First-principles data

When a neutral Ag vacancy in LiAgTa2O6 (R3) (40-atom cell) is calculated with DFT (LDA), the calculated largest energy gap near the Fermi level is 2.454 eV and the calculated HOMO-LUMO gap is 0.000 eV. When O_N in willemite-II trisilicon tetranitride (I4̄3d) (1 in 16) is calculated with DFT (PBEsol), the calculated largest energy gap near the Fermi level is 3.641 eV and the calculated HOMO-LUMO gap is 0.000 eV. In experiments on undoped Si3N4 (amorphous), the band gap is 5.0 eV (approximate value). We ran DFT (r2SCAN) on Y substituting for Zr in HfZrO4 (I41/a) (1 in 4) and found that its calculated largest energy gap near the Fermi level is 4.667 eV and its calculated HOMO-LUMO gap is 0.000 eV. We ran TPSS on Br_S in trigonal Mo₂SSe₃ (P3m1) (1 in 4) and found that its calculated largest energy gap near the Fermi level is 0.527 eV and its calculated HOMO-LUMO gap is 0.000 eV.